DFT results

compound, space group, functional, remark, result
HfZrCo2Zn, Imm2, HSE12s, -, cell volume per atom 15.3 Å3/atom
Mo3ZrC2N2, No. 47, DFT-PBEsol, without LO-TO splitting, highest Γ-point phonon frequency 622 cm^-1